Computed values

| compound | space group | theory | bulk modulus B0 [GPa] |
|---|---|---|---|
| ordered Sn₀.₂₅Ge₀.₇₅Se₀.₃₇₅S₀.₁₂₅Te₀.₅ | Pm | PET-OMat-S (machine-learned potential) | 30 |
| Co₂PtNiCu₄ | P3m1 | MACE-MPA-0 (machine-learned potential) | 161 |